WSe2 in C2/m; r2SCAN+rVV10; magnetic moment 0.00 μB per atom
Mo2H3 in P-3m1; PBE; magnetic moment 0.00 μB per atom
NaNbSe2 in P63/mmc; r2SCAN; magnetic moment 0.00 μB per atom
NaCaNi2O4 in P2/m; r2SCAN (remark: the magnetic order is undecided); magnetic moment 0.38 μB per atom
BeAuC2N3 in Pmmn; r2SCAN+rVV10; magnetic moment 0.00 μB per atom
Hg3SiS2F6 in P-3m1; r2SCAN+rVV10; magnetic moment 0.00 μB per atom
SrBi2O4 in I4/mmm; HSE06; magnetic moment 0.00 μB per atom
Ag2Nb4O11 in Cc; r2SCAN; magnetic moment 0.00 μB per atom